Computed values

Calculations on Nb₄Ni₃Ge₇ (F222, no. 22) with r2SCAN yield a volume per atom of 15.0 A^3/atom.